Calculated properties

* CoFe₂ in P3̄m1: PBEsol+DMFT largest persistent d-electron local moment in the paramagnet 2.159 μB, max. d-shell μ_inst 2.527 μB
* Cu₂C₃S₃ in P1̄, Si incorporated on the C sublattice (Si_{C}) (site 3 of 3), 16.7% Si: PBEsol+DMFT largest persistent d-electron local moment in the paramagnet 0.036 μB, max. d-shell μ_inst 0.433 μB
* stannite ZnCu₂GeS₄ in I4̄2m, Mo incorporated on the Cu sublattice (Mo_{Cu}), 1 in 10: PBEsol+DMFT largest persistent d-electron local moment in the paramagnet 0.229 μB, max. d-shell μ_inst 1.543 μB
* GaMn₆ScGe₅ in P6̄m2, neutral Ge monovacancy (V_{Ge}) (site 1 of 4), 39-atom cell: PBEsol+DMFT largest persistent d-electron local moment in the paramagnet 2.433 μB, max. d-shell μ_inst 2.921 μB
* CoMnGe in P6₃/mmc, W incorporated on the Ge sublattice (W_{Ge}), 1 in 12: PBEsol+DMFT largest persistent d-electron local moment in the paramagnet 2.796 μB, max. d-shell μ_inst 3.126 μB
* Ni₂InTiO₆ in R3: PBEsol+DMFT largest persistent d-electron local moment in the paramagnet 1.405 μB, max. d-shell μ_inst 1.692 μB, mass enhancement m*/m 5.323
* CuPdMgO₄ in Imma, neutral antisite Mg on the Pd sublattice (Mg_{Pd}), 28-atom cell: PBEsol+DMFT largest persistent d-electron local moment in the paramagnet 0.943 μB, max. d-shell μ_inst 1.109 μB
* Fe₁₁Si₅ in Pm3̄m, As incorporated on the Fe sublattice (As_{Fe}) (next to 8 Fe), 1 in 22: PBEsol+DMFT largest persistent d-electron local moment in the paramagnet 2.409 μB, max. d-shell μ_inst 2.650 μB
* MnFe6Pt2Ni in P4mm, Co substituting for Fe (next to 8 Fe and 4 Ni), 16.7% Co: PBEsol+DMFT largest persistent d-electron local moment in the paramagnet 2.488 μB, max. d-shell μ_inst 2.750 μB
* Ti2FeCoSb2 in P-4m2: PBEsol+DMFT largest persistent d-electron local moment in the paramagnet 0.932 μB, max. d-shell μ_inst 1.853 μB
* Ga₄IrFeY₂ in Amm2, neutral antisite Fe on the Ga sublattice (Fe_{Ga}) (next to 1 Fe, 1 Ga and 2 Ir), 32-atom cell: PBEsol+DMFT (remark: not the ground state) largest persistent d-electron local moment in the paramagnet 2.237 μB, max. d-shell μ_inst 2.592 μB
* Nb₄N₅ in I4/m: PBEsol+DMFT largest persistent d-electron local moment in the paramagnet 0.066 μB, max. d-shell μ_inst 1.551 μB
* Mn₄ScP₂ in P4₂/mnm: PBEsol+DMFT largest persistent d-electron local moment in the paramagnet 0.503 μB, max. d-shell μ_inst 2.035 μB, mass enhancement m*/m 1.604
* VMn2Ga in Fm-3m, (110) surface, 6.1 Å film: PBEsol+DMFT largest persistent d-electron local moment in the paramagnet 3.343 μB, max. d-shell μ_inst 3.542 μB
* chalcopyrite SnZnSb₂, vanadium incorporated on the Sn sublattice, 25% V: PBEsol+DMFT largest persistent d-electron local moment in the paramagnet 2.971 μB, max. d-shell μ_inst 3.283 μB
* ZnCuF₅ in C2/c: PBEsol+DMFT (remark: not the ground state) largest persistent d-electron local moment in the paramagnet 1.820 μB, max. d-shell μ_inst 1.863 μB